Q: What does r²SCAN+rVV10 give for RbPt₂In₃ intermetallic (space group No. 129)?
A: The shear modulus of elasticity is 18 GPa and the elastic modulus is 47 GPa.

Q: What does r²SCAN+U give for cerium copper oxide (Ce₇Cu₂O₁₆) (space group No. 70)?
A: The shear modulus of elasticity is 70 GPa and the elastic modulus is 185 GPa.

Task: estimate the r²SCAN result for cadmium germanium nitride (CdGeN₂) (space group No. 122).
Answer: shear modulus of elasticity 74 GPa and elastic modulus 193 GPa

Task: estimate the r²SCAN result for Zr2Si2SbTe (space group P4/nmm).
Answer: shear modulus of elasticity 49 GPa and elastic modulus 114 GPa

Task: estimate the r²SCAN result for CoNiGa₃ intermetallic (space group No. 156).
Answer: shear modulus of elasticity 77 GPa and elastic modulus 197 GPa

Task: estimate the r²SCAN result for tantalum tungsten germanide (TaWGe) (space group No. 189).
Answer: shear modulus of elasticity 113 GPa and elastic modulus 294 GPa

Q: What does r²SCAN give for potassium sodium calcium chloride (K₃NaCaCl₆) (space group No. 167)?
A: The shear modulus of elasticity is 11 GPa and the elastic modulus is 28 GPa.

Q: What does r²SCAN+rVV10 give for Ru₈Te₁₃S₃ (space group No. 146)?
A: The shear modulus of elasticity is 87 GPa and the elastic modulus is 214 GPa.

Task: estimate the r²SCAN result for ReIrSi2 (space group P21).
Answer: shear modulus of elasticity 80 GPa and elastic modulus 213 GPa

Q: What does GGA-PBEsol give for ErPt (space group P63/mmc)?
A: The shear modulus of elasticity is 41 GPa and the elastic modulus is 110 GPa.

Q: What does DFT-LDA give for hafnium aluminum carbide (Hf₃AlC₂) (space group No. 164)?
A: The shear modulus of elasticity is 133 GPa and the elastic modulus is 321 GPa.

Q: What does r²SCAN give for Co₂SeS₃ (space group No. 6)?
A: The shear modulus of elasticity is 56 GPa and the elastic modulus is 145 GPa.

Q: What does r²SCAN give for BaCaAl4Si4O16 (space group P-1)?
A: The shear modulus of elasticity is 33 GPa and the elastic modulus is 85 GPa.

Task: estimate the r²SCAN result for ZrHfN₂IBr (space group No. 11).
Answer: shear modulus of elasticity 22 GPa and elastic modulus 52 GPa

Task: estimate the r²SCAN+rVV10 result for antiperovskite rubidium auride oxide.
Answer: shear modulus of elasticity 11 GPa and elastic modulus 28 GPa

Task: estimate the r²SCAN result for TlSbO₄ (space group No. 14).
Answer: shear modulus of elasticity 66 GPa and elastic modulus 173 GPa